Simulation summary

1. AsW (P4/nmm, No. 129): r²SCAN-L average DOS within approximately ±0.2 eV of the Fermi level 0.501 states/eV per atom, mean Fermi velocity ⟨v_F⟩ 5.757 10⁵ m/s
2. SrLaCo (Cmcm): PBEsol (remark: doubtful: the average over energy may be far from the value at the Fermi level itself, and can even change the other way) average DOS within approximately ±0.2 eV of the Fermi level 0.972 states/eV per atom
3. Hf2MoFe (Fm-3m): HSEsol average DOS within approximately ±0.2 eV of the Fermi level 1.061 states/eV per atom, isotropic shear modulus μ (Hill approximation) 65.45 GPa, Hill Young's modulus E_H 174.8 GPa, C11 333.0 GPa, C12 98.36 GPa, C44 43.34 GPa
4. GeSSc2Te3 (R3m, No. 160), under biaxial strain of -1% in the (0001) plane: OFR2 average DOS within approximately ±0.2 eV of the Fermi level 0.251 states/eV per atom
5. PSb3Sc4 (Cmmm, No. 65): PBEsol average DOS within approximately ±0.2 eV of the Fermi level 0.200 states/eV per atom
6. Ge2Ru2Y (I4/mmm, No. 139), same cell size and shape as CaRu2Ge2: HISS average DOS within approximately ±0.2 eV of the Fermi level 0.316 states/eV per atom
7. AlPd2Sr (P6_3/mmc, No. 194): r2SCAN average DOS within approximately ±0.2 eV of the Fermi level 0.403 states/eV per atom
8. F5PdRb2 (P4/mmm, No. 123): BLYP average DOS within approximately ±0.2 eV of the Fermi level 0.068 states/eV per atom
9. AsO2SZr4 (P-6m2, No. 187): AM05 average DOS within approximately ±0.2 eV of the Fermi level 0.651 states/eV per atom
10. Ag6In (C2/m), on the lattice of Ag6Al: r2SCAN average DOS within approximately ±0.2 eV of the Fermi level 0.261 states/eV per atom
11. CsCl-type CoSi (Pm-3m), +6.75% shear strain between [001] and [110]: r²SCAN+rVV10 average DOS within approximately ±0.2 eV of the Fermi level 0.568 states/eV per atom, mean Fermi velocity ⟨v_F⟩ 2.341 10⁵ m/s, spin polarisation in the vicinity of the Fermi level -68.72 %, largest local magnetic moment (spin contribution) 0.929 Bohr magnetons, energy difference ΔE with respect to the unstrained lattice 15.80 meV per atom, shear stress 7.210 GPa
12. PdS2Ta (R-3m, No. 166), same cell size and shape as VPdS2: HSE06 average DOS within approximately ±0.2 eV of the Fermi level 0.211 states/eV per atom, mean Fermi velocity ⟨v_F⟩ 6.772 10⁵ m/s
13. Al4LaTi2 (I4/mmm, No. 139): r2SCAN average DOS within approximately ±0.2 eV of the Fermi level 1.013 states/eV per atom
14. Pd8Te (I4/mmm, No. 139), +2% [001] uniaxial strain: rev-vdW-DF2 average DOS within approximately ±0.2 eV of the Fermi level 1.047 states/eV per atom
15. Sc2SeTe (P-6m2, No. 187): r²SCAN-L average DOS within approximately ±0.2 eV of the Fermi level 0.727 states/eV per atom, mean Fermi velocity ⟨v_F⟩ 2.661 10⁵ m/s, total-energy difference E − E_P63/mmc 59.11 meV per atom
16. V5Si (Cmmm): LDA average DOS within approximately ±0.2 eV of the Fermi level 1.018 states/eV per atom